Al₆As₂PSb₃ (P31m, no. 157); DFT (PBE); volume 26.4 Å³/atom
ordered ZnS₀.₆Se₀.₄(11-20) slab (R3m, no. 160), 7.9 Å film; PET-OMat-S (machine-learned potential); surface energy 0.32 J/m2
HfTiO4 (P2/c); revPBE; theoretical smallest direct gap 2.779 eV
WMo, (010) film, about 9 Å thick ({110} on the underlying cubic axes), with Nb for the outermost Mo; DFT (PBE); theoretical band gap 0.00 eV
Rh₂O₃ (R-3c, no. 167), neutral O interstitial (Oᵢ), 40-atom cell; r2SCAN meta-GGA; largest shift of a host atom 0.728 Å
Zr₂Ag(001) slab (I4/mmm, no. 139), 17.9 Å film; PW91 (remark: doubtful: it includes the strain energy of another functional's geometry); surface energy 2.23 J/m2
B20 PtAl(001) slab, 9.8 Å film; PET-OMAD-S (machine-learned potential); surface energy 1.56 J/m2
ZnSnO₃(100) slab (C2/m, no. 12), 19.0 Å film; DFT (PBEsol); ionization energy 6.10 eV
Al₂NP(11-20) slab (P3m1, no. 156), 3.5 Å film; DFT (PBEsol); ionization energy 5.77 eV
MgCdS2 (P3m1), (11-20) surface, 8.2 Å film; HSE06 hybrid DFT; ionization energy 7.01 eV
MoSeTe (C2/m, no. 12), atomically thin sheet, 1 layer; DFT-LDA; electron affinity 3.96 eV
B₂AlP₂As(11-20) slab (P3m1, no. 156), 7.0 Å film; HSE06 hybrid DFT; electron affinity 4.38 eV
Ta₃Mo₅ (Im-3m, no. 229); MACE-MPA-0 (machine-learned potential); bulk modulus 285 GPa
ordered Zr₀.₅Ti₀.₅N(11-20) slab (R-3m, no. 166), 4.7 Å film; DFT (PBEsol); mean distance to the nearest neighbour 2.102 Å; distance between the film's outermost nuclei 3.027 Å; shortest distance between two atoms 2.021 Å
ZrNbN₂(11-20) slab (P-6m2, no. 187), 6.1 Å film; DFT (PBE); mean distance to the nearest neighbour 2.101 Å; distance between the film's outermost nuclei 4.589 Å; shortest distance between two atoms 2.007 Å
ZrNbZn₂(010) slab (Amm2, no. 38), 4.7 Å film; DFT (PBE); density of states within about 0.2 eV of the Fermi level 0.809 states/eV per atom
ordered Na₀.₅Li₀.₅TaO₃ (R3, no. 146), neutral missing Ta atom (VTa) (site 1 of 2), 40-atom cell, from the pure elements; DFT (PBE) (remark: doubtful: it includes the strain energy of another functional's geometry); formation energy 16.98 eV
CoNiSi (F-43m, no. 216); DFT (PBE); lattice constant a 5.362 Å
InS (P6₃/mmc, no. 194); HSE06@PBE; theoretical smallest direct gap 1.487 eV; vs experiment: InS (β, orthorhombic): smallest direct gap 2.58 eV
ordered Ta₀.₅Nb₀.₅C (P-6m2, no. 187); r²SCAN+SOC (remark: doubtful); density of states within about 0.4 eV of the Fermi level 0.368 states/eV per atom
InGa₂Al₃N₆ (Cm, no. 8), neutral missing N atom (VN) (next to 3 Al and 1 Ga), 36-atom cell; DFT (PBE); net spin moment of the cell 0.999 μB; largest spin moment on one atom 0.169 μB
InSb, thin (110)-oriented layer, about 14 Å thick, with P for the outermost Sb; DFT-LDA; electron affinity 4.59 eV
FeRu3Zn2Ge2 (I4mm); DFT (PBEsol); net magnetic moment 0.30 μB/atom
Cd₂SnO₄(010) slab (Pbam, no. 55), 5.0 Å film; DFT-LDA; ionization energy 6.04 eV